Simulation summary

Task: estimate the r2SCAN+rVV10 on rescaled rev-vdW-DF2 geometries result for outward diffusion of F at the Mo(111) surface (the most weakly bound atom of an adsorbed layer of 9.7 F atoms/nm² (5 per cell), with the others left on the surface, from its most stable site 2.15 to 4.3 Å deep to that up to 2.15 Å deep) (remark: not checked against measurements; metastable, as a structure with another adatom moved lies lower).
Answer: overall barrier height excluding zero-point energy 0.22 eV